r2SCAN + transition-state theory with r2SCAN vibrations gives tetragonal AlRe<sub>2</sub> [#139] (ideal stoichiometry) (remark: this method missed its lab check on diffusion in compounds; the path's top is no true saddle, so the barrier is a little low; a lower path may exist) an E<sub>a</sub>(Re, ∥ c, 300 °C) for net transport, non-tracer of 6.48 eV, a log₁₀(D<sub>c</sub> / cm² s⁻¹) for net Re transport at 100 °C (non-tracer) of -86.5, a log₁₀(D<sub>c</sub> / cm² s⁻¹) for net Re transport at 300 °C (non-tracer) of -56.0, a log₁₀(D<sub>c</sub> / cm² s⁻¹) for net Re transport at 400 °C (non-tracer) of -47.5, a D<sub>0</sub>,c(Re), net-transport diffusivity, not tracer of 10 cm²/s and an activation volume ΔV* of the net-transport diffusion coefficient of Re along c (not the tracer coefficient) of 0.89 atomic volumes.